Computed values

GaInN2 in Pna21 by DFT-PBEsol -> volume 13.3 Å³/atom